Simulation summary

We ran GFN1-xTB (tight binding) on Ga₄Al₂AsP₅ (Cm, #8) and found that its volume is 22.2 Å³/atom.
When the Ti-Ta-Nb-Mo compound TiTaNbMo₃ (Cmm2, #35) is calculated with vdW-DF3-opt2, the volume is 16.3 Å³/atom.